Simulation summary

## Cd1 Hg1 S2 in P-4m2
GGA-PBEsol results
density: 6.224 g/cm³
mean distance to the nearest neighbour: 2.532 Å
mean distance from Hg to its 4 nearest neighbours: 2.548 Å
mean distance from Cd to its 4 nearest neighbours: 2.527 Å